Calculated properties

1. Ba2WO3F4 (Cc), interstitial O: r2SCAN with HSE06 band edges PL FWHM (300 K, electron capture, initial charge +1) 0.87 eV
2. rhombohedral ordered Hg0.25Cd0.75Cl2 (R-3m, #166), native Hg interstitial: r2SCAN+rVV10 with HSE06 band edges (remark: further charges may be stable) (+1/+2) CTL above the VBM 2.24 eV, (+1/+2) CTL below the CBM 1.54 eV, (0/+1) CTL above the VBM 2.38 eV, (0/+1) CTL below the CBM 1.39 eV
3. ZnO, substitutional Cl on the O site next to substitutional Sn on the Zn site: HSE06 (+1/+3) CTL above the VBM 2.02 eV, (+1/+3) CTL below the CBM 0.51 eV
4. orthorhombic ZrSnS3 (Pnma, #62), Sn-on-Zr antisite: r2SCAN+rVV10 with HSE06 band edges zero-phonon line (ZPL) for hole capture at q = -1 1.24 eV, reorganization energy for hole capture by the q = -1 defect 0.36 eV, mean phonon energy Eph for capture of a hole by the -1 charge state 28 meV, lower bound on the Huang–Rhys factor S for hole capture in charge state -1 13.0, classical barrier for nonradiative hole capture in charge state -1 0.52 eV, Eem (radiative h⁺ capture, initial charge -1) 0.87 eV
5. rhombohedral CaHf4S8 (R-3m, #166), (0001) surface, outermost layer 4 S, subsurface 4 Hf: r2SCAN work function φ 5.02 eV
6. CuSe (Cmcm), (001) surface, ending in Se over Cu: r2SCAN displacement of surface selenium atoms away from the middle of the slab 0.11 Å
7. tetragonal ordered Hg0.75Cd0.25S (I-42m, #121), Hg vacancy, 4d site at (0, 0.5, 0.25): HSE06 (remark: further charges may be stable) (+2/+4) CTL above the VBM 0.44 eV, (+2/+4) CTL below the CBM 0.37 eV, (0/+2) CTL above the VBM 0.53 eV, (0/+2) CTL below the CBM 0.29 eV, (−2/0) CTL above the VBM 0.76 eV, (−2/0) CTL below the CBM 0.06 eV
8. Sr2Cr0.75Al0.25TaO6 (Fm-3m), random alloy: r2SCAN+U (remark: The cell didn't keep the structure that is given, since the atoms of one kind of site moved 0.18 Å together, so its values are those of a distorted form) site-averaged size of the atomic-sphere spin moment on chromium 2.37 μ_B
9. orthorhombic CuGaTeS (I2_12_12_1, #24), (011) surface, outermost layer Cu, subsurface Te, from the bulk band edges: r2SCAN CBM depth below vacuum 4.16 eV
10. rhombohedral Cs2LiScCl6 (R-3m, #166), substitutional Gd on the Li site: r2SCAN+rVV10 with HSE06 band edges (remark: further charges may be stable) emission FWHM at room temperature for hole capture in charge state +1 0.52 eV
11. V2GaC (P63/mmc), Ga and V on each other's sites, charge: 0: r2SCAN close anti-site pair energy 3.41 eV
12. MgCdS2 (P-4m2), (112) surface, ending in MgCdS2 over MgCdS2, from the bulk band edges: HSE06 CBM depth below vacuum 3.77 eV
13. tetragonal LaPdGa6 (P4/mmm, #123), (102) surface, outermost layer Ga, subsurface Ga and Ga: r2SCAN specific surface energy 0.95 J m-2
14. tetragonal AgHg2GaS4 (I-42m, #121), (101) surface, outermost layer half a plane of Ag, subsurface S: r2SCAN specific surface energy 0.29 J m-2
15. hexagonal NaLi2Ru6O12 (P-6, #174), (10-10) surface, outermost layer O, subsurface O and Ru and, on the other side, outermost layer O, subsurface O and Li: r2SCAN averaged surface energy E_surf 1.29 J m-2, mean tensile surface stress averaged over in-plane directions 0.5 N/m
16. tetragonal ThNI (P4/nmm, #129), Th vacancy, growth conditions most conducive to defect formation: r2SCAN+rVV10 with HSE06 band edges defect formation energy with EF halfway between the VBM and CBM 5.80 eV